Computed values

| Formula | Space group | Case | Theory | Remark | Isotropic ²⁷Al hyperfine coupling a [MHz] | Axial ²⁷Al hyperfine coupling b (A∥ = a + 2b) [MHz] |
|---|---|---|---|---|---|---|
| AlN | - | defect pair of N-site S and N-site S, charge -1, spin 1/2, about Cs symmetry, nucleus: Al with 4 N at 1.89 to 1.91 Å, 2.64 Å from the atom with the most spin, mean of 2 alike | HSE06 | the isotropic part lacks core polarization | 5.75 | 9.12 |
| α-Al<sub>2</sub>O<sub>3</sub> | R-3c | Ru interstitial, charge +1, spin 1/2, about Ci symmetry, nucleus: Al with 6 O at 1.82 to 1.99 Å, 3.73 Å from the atom with the most spin, mean of 2 alike | HSE06 | the isotropic part lacks core polarization | 9.27 | 1.05 |